ordered In$_{0.5}$Ga$_{1.5}$Se$_3$ (P1) by r2SCAN+rVV10 → average volume per atom 25.8 A^3/atom
Mn2MoO5 (I41/amd) by r2SCAN+U → shear modulus of elasticity 33 GPa, Young's modulus E 89 GPa
Fe$_5$O$_8$ (P4$_3$2$_1$2) by HSE06 (remark: the magnetic order is undecided) → largest local moment 3.89 μ_B, magnetization 0.32 T, energetic preference for ferromagnetism over the lowest-lying alternative ordering -246 meV per magnetic atom
BaAl$_2$I$_8$ (P-4n2) by r²SCAN → heat of formation -1.16 eV/atom
ZnPdV$_2$O$_6$ (P1) by r2SCAN+U (remark: the magnetic order is undecided) → largest local moment 0.75 μ_B, magnetization 0.10 T, absolute value of the spin polarization at E$_F$ 20 %, energetic preference for ferromagnetism over the lowest-lying alternative ordering 1 meV per magnetic atom
MgCd$_2$FeSn$_2$O$_8$ (P222$_1$) by r2SCAN+U → net spin moment 0.00 μ_B/atom
Zn$_2$Sb$_2$S$_5$ (Pc) by r2SCAN+rVV10 → net spin moment 0.00 μ_B/atom
W$_2$FePd (P-1) by r²SCAN (remark: the magnetic order is undecided) → net spin moment 0.83 μ_B/atom
Mg$_2$WFe (F-43m) by r²SCAN → crystal density 7.74 g/cc, energy above the lowest-energy combination of other phases 523 meV per atom, E$_{coh}$ 3.49 eV/atom, density of states at the Fermi energy 0.30 per eV per atom
SrYO2 (Pca21) by r2SCAN+rVV10 → net spin moment 0.00 μ_B/atom
Cr$_2$WO$_7$ (111) surface (Cm) by r²SCAN (remark: perhaps lowered by a distortion) → surface energy γ 0.24 J m⁻²
tetragonal Fe$_2$As by OFR2 → heat of formation -0.04 eV/atom
ScMoO$_2$ (C2/c) by spin-polarised G0W0 from HSE06 → HSE06+G0W0 offset of the lowest empty d level above the conduction band minimum 1.05 eV
MnFeHfN$_3$ (Pc) by r²SCAN → heat of formation -0.93 eV/atom
hexagonal OsB by r²SCAN → shear modulus of elasticity 233 GPa, Young's modulus E 579 GPa
CaBi(PO$_4$)Cl$_2$ (C2) by r2SCAN+rVV10 → crystal density 4.36 g/cc, E$_{coh}$ 4.82 eV/atom
L10 CoNi (P4/mmm) by r²SCAN → average volume per atom 10.6 A^3/atom
LaVO$_3$ (Pnma) by r2SCAN+U → heat of formation -3.27 eV/atom
Ge3S5 (C2221) by r2SCAN+rVV10 → crystal density 3.34 g/cc, energy above the lowest-energy combination of other phases 9 meV per atom, E$_{coh}$ 3.81 eV/atom
Mn$_5$S$_8$ (C2/m) by r2SCAN+rVV10 (remark: the magnetic order is undecided) → net spin moment 0.51 μ_B/atom
TaMn (Pm-3m) by r²SCAN → bulk elastic modulus 254 GPa
orthorhombic SmCs₃Sb₂ (#49) by HSE06 (remark: 4f levels left out) → calculated band gap E$_g$ 1.37 eV
HfW$_2$O$_6$ (P2$_1$/c) by r²SCAN → crystal density 10.40 g/cc, energy above the lowest-energy combination of other phases 56 meV per atom, E$_{coh}$ 6.98 eV/atom
Li$_2$Si$_2$O$_5$·10H$_2$O (C2) by r²SCAN → average volume per atom 7.7 A^3/atom